When a sheet of Bi2Te3 (+1% biaxial strain in its plane) is calculated with PBE, the lowest optical phonon frequency at Γ (imaginary shown as negative) is 37.12 cm-1.
When a two-dimensional (2D) nanosheet of SnS2 (tin disulfide) is calculated with PBEsol, the lowest optical phonon frequency at Γ (imaginary shown as negative) is 192.9 cm-1.
When CaHfPd10 [P6/mmm] is calculated with PET-OMat-S (machine-learned potential), the lowest optical phonon frequency at Γ (imaginary shown as negative) is -62.93 cm-1.
When Al5P3As2 [No. 119] is calculated with PBE, the lowest optical phonon frequency at Γ (imaginary shown as negative) is 78.23 cm-1.
When B1 cesium chloride (+2% (001) biaxial strain) is calculated with PBEsol, the lowest optical phonon frequency at Γ (imaginary shown as negative) is 81.85 cm-1, the relative permittivity εr (electronic contribution, averaged over directions) is 2.452, the static refractive index n(0) averaged over directions is 1.566 and the ne − no is 0.012. Measurements on unstrained CsCl (B1, Fm-3m) find a refractive index of 1.534 (at 589 nm, high-temperature form). Measurements on unstrained CsCl (Pm-3m) find an electronic permittivity of 2.62 (square of refractive index).
We ran MEAM (force field) on Ni2CoFe [No. 25] and found that its lowest optical phonon frequency at Γ (imaginary shown as negative) is 146.5 cm-1.
We ran PET-OMat-S (machine-learned potential) on MoSnPt2S8 [C2/m] and found that its lowest optical phonon frequency at Γ (imaginary shown as negative) is -94.07 cm-1.
We ran PET-OMat-S (machine-learned potential) on Cd2YSi2 [No. 164] and found that its lowest optical phonon frequency at Γ (imaginary shown as negative) is 74.48 cm-1.
When ZrSc2SrO6 [No. 123] is calculated with SevenNet-0+D3(BJ) (machine-learned potential), the lowest optical phonon frequency at Γ (imaginary shown as negative) is -296.9 cm-1.
When CaMg2As2 [P-3m1] (-0.8% biaxial strain in the (0001) plane) is calculated with PET-OMat-S+D3(BJ) (machine-learned potential), the lowest optical phonon frequency at Γ (imaginary shown as negative) is 114.3 cm-1.
When a sheet of WSeTe is calculated with SevenNet-l3i5 (machine-learned potential), the lowest optical phonon frequency at Γ (imaginary shown as negative) is 94.70 cm-1.
When fluorite-type cobalt disilicide [No. 225] is calculated with r2SCAN, the lowest optical phonon frequency at Γ (imaginary shown as negative) is 339.2 cm-1.